First-principles data

B1 Fe4 Tm1 (space group P6/mmm), (0001)-oriented surface, TmFe2 termination above 3 Fe and, on the other side, 3 Fe termination above TmB2 by DFT-r2SCAN -> averaged surface energy E_surf 2.46 J m-2, mean surface stress (fxx + fyy)/2 (tension positive) 1.0 N/m
Ruddlesden-Popper SrLa2Al2O7 (space group I4/mmm), O vacancy, site 2b at 0 0 0.5, in the growth that favours it most by r²SCAN with HSE06 band edges (remark: further charges may be stable) -> ΔEf(q = +2) with the Fermi energy at the VBM -6.26 eV, ΔEf(q = +1) with the Fermi energy at the VBM -2.62 eV, ΔEf(q = 0) with the Fermi energy at the VBM 1.57 eV
Mo1 Se4 W1 (space group P-6m2), v_Mo by DFT-HSE06 -> (1+/0) thermodynamic transition level above the valence band edge 0.03 eV, (1+/0) thermodynamic transition level below the conduction band edge 1.39 eV, (0/1−) thermodynamic transition level above the valence band edge 0.37 eV, (0/1−) thermodynamic transition level below the conduction band edge 1.05 eV, (1−/2−) thermodynamic transition level above the valence band edge 1.02 eV, (1−/2−) thermodynamic transition level below the conduction band edge 0.40 eV
baddeleyite-type HfO2, nearest-neighbor W_Hf–La_Hf pair by DFT-HSE06 (remark: the host may rearrange around La_Hf(+2)) -> binding energy for Fermi level at the host's own trapped hole's level (isolated defects minus complex) 0.05 eV